First-principles data

reaction Si(SiH₃)F₂-SiH₃ + OH⁻ (Si-Si cleavage, aqueous, Si cluster model), 2 further explicit waters, etchant at 1 mol/L, associative path
functional: DLPNO-CCSD(T)/CBS//B3LYP-D4 plus ωB97M-V/SMD solvation
remark: this method missed its lab check; the change with temperature is unreliable
log10 of the pseudo-first-order Eyring rate constant per bond in s⁻¹ at 80 °C and 1 mol/L etchant: 6.1

reaction Ru(cymene)(chd)* → Ru(cyclo[CH2CHCHCHCHCH])(cymene)* + H* on Ru(10-15) precovered with 11.8 H per nm², 1.69 nm² cell, chd: 1,3-cyclohexadiene, cymene: p-cymene
functional: RPBE//rev-vdW-DF2
remark: an adsorbate's ring lies on the surface, and has nearly left its metal; an adsorbed state may be short-lived; it may split as it lands; no saddle, as the path falls straight to the products; the reactant is unbound in this method, so this means little
maximum energy along the proposed reaction path, relative to the adsorbed reactant: 0.18 eV